DFT results

Compound, Method, Remark, Result
tetragonal Cu2ZnGeS4(110)/cubic CdS(110) interface, r2SCAN+rVV10, -, ideal work of separation 0.84 J/m²; shortest interfacial contact distance 2.17 Å; interface dipole potential -0.15 eV
monoclinic Y2SiO5(10-1)/cubic ZnTe(110) interface, r2SCAN+rVV10, -, ideal work of separation 0.74 J/m²; shortest interfacial contact distance 1.95 Å; interface dipole potential -0.60 eV
Ibam SiS2(110) on I4/mmm Ba2ZrO4(110), r2SCAN+rVV10, -, ideal work of separation 0.27 J/m²; shortest interfacial contact distance 2.96 Å; interface dipole potential -0.33 eV
tetragonal TaTe4(100)/hexagonal MoP(10-10) interface, r2SCAN+rVV10, -, ideal work of separation 0.54 J/m²; shortest interfacial contact distance 2.68 Å; work function difference (TaTe4 minus MoP) -0.60 eV
R-3c Ba3W2O9(11-20) on P3121 Te(10-10), r2SCAN+rVV10, -, ideal work of separation 0.44 J/m²; shortest interfacial contact distance 3.11 Å; interface dipole potential -0.92 eV
hexagonal LaCu2(0001)/hexagonal TaSi2(0001) interface, r2SCAN+rVV10, -, ideal work of separation 3.60 J/m²; shortest interfacial contact distance 2.29 Å; work function difference (LaCu2 minus TaSi2) -0.03 eV
monoclinic TiS3(10-1)/monoclinic ZrSe3(001) interface, r2SCAN+rVV10, -, ideal work of separation 0.30 J/m²; shortest interfacial contact distance 3.36 Å; interface dipole potential 0.12 eV
bcc Cs(100)/monoclinic Nb6C5(021) interface, r2SCAN+rVV10, -, ideal work of separation 1.00 J/m²; shortest interfacial contact distance 3.19 Å; work function difference (Cs minus Nb6C5) -1.38 eV
t-ZrO2(101)/orthorhombic Ba2ZnAs2(010) interface, r2SCAN+rVV10, -, ideal work of separation 0.76 J/m²; shortest interfacial contact distance 2.67 Å; interface dipole potential 1.91 eV
cubic ScSb(100)/cubic ZrOS(100) interface, r2SCAN+rVV10, this method failed a lab check: work of separation, ideal work of separation 1.48 J/m²
orthorhombic Ag3Sn(001)/cubic RhSi(100) interface, r2SCAN+rVV10, -, ideal work of separation 1.86 J/m²; shortest interfacial contact distance 2.59 Å; work function difference (Ag3Sn minus RhSi) -0.21 eV
F-43m ZnS(110) on Ibam Ba2ZnBi2(011), r2SCAN+rVV10, -, ideal work of separation 0.56 J/m²; shortest interfacial contact distance 2.66 Å; interface dipole potential 0.41 eV